Within BLYP, AuZrGe2 (P4/nmm) is found to have a formation energy per atom of -0.29 eV/atom.
Ta5W (C2/m) was studied in EAM (force field), where its lowest zone-center optical phonon frequency (negative if imaginary) equals 84.06 cm-1.
TiLaSi (P4/nmm) was studied in LAK, where its volume per atom equals 23.7 Å3/atom.
In5CuBa (P4/mmm) was studied in DFT (PBEsol), where its volumetric mass density equals 7.235 g/cm^3, its average nearest-neighbor distance equals 2.969 Å, its unit-cell parameter a equals 4.782 Å, its unit-cell edge length c equals 7.778 Å and its mean distance between the copper site and the 8 closest atoms equals 2.804 Å.
Within HSE06 hybrid DFT, AlZnFe (Fmm2) is found to have a magnetic moment per atom of 0.62 μ_B/atom.
Within MS-B86bl, Co2WTi3 (P4/mmm) is found to have an electronic density of states near the Fermi level (within about 0.4 eV) of 0.908 states/eV per atom.
Zn3HgTeSe3 (Pm) was studied in Stillinger-Weber (force field), where its lowest zone-center optical phonon frequency (negative if imaginary) equals 58.80 cm-1.
When In0.25Ga0.75As (alloy, F-43m) is measured, the band gap is 1.18 eV (film, strained on GaAs, optical measurement). Ga3InAs4 (Pmm2) ((010) biaxial strain, ε = +0.5%) was studied in HSE06 hybrid DFT, where its calculated VBM–CBM gap equals 0.86 eV.
Au2BaSiSe2Te2 (C2) (lattice parameters set to BaAg2SiSe2Te2 values) was studied in HSE12s (remark: without LO-TO splitting), where its highest-frequency Γ mode without LO–TO splitting equals 408 cm-1.
Within DFT (PBEsol), AlGaB2As4 (Cm) is found to have a formation energy per atom of -0.06 eV/atom.
Within r2SCAN-L, InWTi2 (P4/mmm) is found to have a calculated VBM–CBM gap of 0.00 eV.
Ga7P4As3 (R3m) was studied in PET-OMAD-S (machine-learned potential), where its formation energy per atom equals -0.36 eV/atom.
Within HISS, SnPtS2Se2 (P-3m1) (-2% biaxial strain in the (0001) plane) is found to have a calculated direct gap Eg,dir of 2.453 eV.
Within SOGGA, InZn (I41/amd) is found to have an electronic density of states near the Fermi level (within about 0.2 eV) of 0.337 states/eV per atom and a mean Fermi speed of 15.80 10⁵ m/s.
Within MACE-MPA-0 (machine-learned potential), Au2TiNb2 (I4/mmm) is found to have a volume per atom of 17.5 Å3/atom.
NbTi3CN3 (P4mm) was studied in HSE06 hybrid DFT, where its formation energy per atom equals -1.47 eV/atom.
B7N5P2 (I-4m2) (at 5 gigapascals) was studied in r2SCAN meta-GGA (remark: without LO-TO splitting), where its highest-frequency Γ mode without LO–TO splitting equals 1150 cm-1.
tetragonal monostrontium ruthenate (I4/mcm) ((110) biaxial strain, ε = -0.5%) was studied in DFT (PBEsol) (remark: without LO-TO splitting), where its highest-frequency Γ mode without LO–TO splitting equals 687 cm-1.
Within GAM, KLi2AsBr6 (R-3) is found to have a mean high-frequency relative permittivity of 3.579, a zero-frequency electronic refractive index (directional average) of 1.892 and a refractive index difference ne − no of -0.259.
LiSbF6 (lithium hexafluoroantimonate(V)) (Fm-3m) was studied in r2SCAN meta-GGA (remark: doubtful), where its orientationally averaged effective hole mass (harmonic average) equals 3.110 m_0.
AlGa2CdBa (I-4m2) was studied in r2SCAN meta-GGA (remark: without LO-TO splitting), where its highest-frequency Γ mode without LO–TO splitting equals 229 cm-1.
ZnCd5SSe5 (R3) ((0001) in-plane biaxial strain of +1%, no out-of-plane cell relaxation) was studied in HSE12s, where its calculated direct gap Eg,dir equals 1.819 eV, its strain energy equals 2.084 meV atom⁻¹ and its mean in-plane normal stress in the tension-positive convention equals 1.205 GPa.
Zn6CuMn (P4/mmm) was studied in HSE06 hybrid DFT (remark: without LO-TO splitting), where its highest-frequency Γ mode without LO–TO splitting equals 207 cm-1.
Within DFT (PBEsol), Zn2Rb3KSe4 (Cm) (remark: doubtful) is found to have an orientationally averaged effective hole mass (harmonic average) of 1.491 m_0.
Within HISS, MgAgNaSiTe4 (I-4) (remark: doubtful) is found to have an orientationally averaged effective hole mass (harmonic average) of 0.663 m_0.
Within HSE12s+SOC, ScNi2Ge2 (I4/mmm) is found to have a volume per atom of 14.8 Å3/atom.
Ti2HfN3 (Immm) was studied in DFT (PBEsol), where its lowest zone-center optical phonon frequency (negative if imaginary) equals 171.1 cm-1, its e-ph coupling constant equals 0.684 and its electron mean free path (EMFP) at 300 K equals 4.030 nm.
Within HSE06 hybrid DFT, ZrTaPt (P4/nmm) is found to have a volume per atom of 19.0 Å3/atom.
Within r2SCAN meta-GGA, CdBa3N2O (P4/mmm) (lattice parameters set to Ba3CoN2O values) is found to have a calculated VBM–CBM gap of 0.36 eV.
Zn2AuPtSr2Si4 (C222) was studied in r2SCAN meta-GGA, where its average bond length from Pt to its 4 closest atoms equals 2.474 Å.
Within PET-OMAD-S (machine-learned potential), In5NP3As (Imm2) is found to have a GH of 31.16 GPa, a Young's modulus (Voigt–Reuss–Hill average) of 81.69 GPa, a ν_VRH of 0.311, a calculated Vickers hardness (empirical relation) of 4.706 GPa, an isotropic aggregate VP of 4.617 km s⁻¹ and an aggregate shear-wave velocity VS of 2.420 km s⁻¹.
Within PET-OMat-S (machine-learned potential), HfIn2Br2I4 (C2/m) is found to have a formation energy per atom of -1.00 eV/atom.